Q: What does DFT-r2SCAN give for PdSnSe (P2₁3)?
A: The R at λ = 450 nm is 49 %, the R at λ = 550 nm is 48 %, the R at λ = 633 nm is 51 % and the R at λ = 650 nm is 50 %.

Task: estimate the r²SCAN+U result for GdFePoO₆ (P-31c).
Answer: on-site magnetic moment m_Gd 6.89 μ_B, on-site magnetic moment m_Fe 4.02 μ_B and on-site magnetic moment m_O 0.10 μ_B